Computed values

Compound & Symmetry & Case & Functional & Result \\
\hline
CoMn2NbO6 & P1 & - & HSE & magnetization M 0.20 μB per atom \\
Fe2NiSn3 & Cmmm & - & vdW-DF-cx & E_form -0.01 eV/atom \\
C14H24Ge2 & No. 12 & at 1 GPa & r²SCAN+D3(BJ) & calculated minimum vertical band gap 4.806 eV \\
PtAgIr6 & P4/mmm & - & GGA-PBEsol & compression modulus 327 GPa \\